DFT (r2SCAN) run on Cs2Au2Tl [C2/c] finished: states at the Fermi level per eV per atom of its element (Au 5d) = 0.035, states at the Fermi level per eV per atom of its element (Tl 6s) = 0.024, states at the Fermi level per eV per atom of its element (Tl 6p) = 1.03